Computed values

monoclinic hafnium oxide, Y_{Hf}–Y_{Hf} pair, charge -1, spin 1/2, about C1 symmetry, nucleus: O with 2 Hf at 1.99 to 2.12 Å and 1 Y at 2.17 Å, 2.9 Å from the atom with the most spin by HSE (remark: a lower, rearranged state exists) => principal ¹⁷O hyperfine value (smallest in size) -0.95 MHz, principal ¹⁷O hyperfine value (middle in size) -1.27 MHz, principal ¹⁷O hyperfine value (largest in size) -16.1 MHz, core-polarization part of the isotropic ¹⁷O hyperfine coupling 4.08 MHz
monoclinic zirconia (space group No. 14), Sr_{Zr}–Ta_{Zr} pair, charge 0, spin 1/2, about C1 symmetry, nucleus: O with 1 O at 2.09 Å and 4 Zr at 2.22 to 2.47 Å, 2.09 Å from the atom with the most spin by HSE (remark: this charge is never the stable one) => principal ¹⁷O hyperfine value (smallest in size) -8.86 MHz, principal ¹⁷O hyperfine value (middle in size) -9.97 MHz, principal ¹⁷O hyperfine value (largest in size) -220 MHz, core-polarization part of the isotropic ¹⁷O hyperfine coupling 60.3 MHz